First-principles data

Compound	Space group	System	Functional	Result
copper tantalum selenide	P-43m	-	evGW@r2SCAN	calculated smallest direct gap 1.318 eV
MgCdZn3O5	Imm2	-	LDA	energy of formation -1.9 eV per atom
Ca2RuGaN	P4/mmm	-	r2SCAN	energy of formation -0.6 eV per atom
wurtzite boron phosphide	-	biaxial ε_∥ = +0.75%, (11-20) plane	PET-OMAD-S (machine-learned potential)	energy relative to the unstrained cell 1.673 meV/atom; mean in-plane stress, positive in tension 3.015 GPa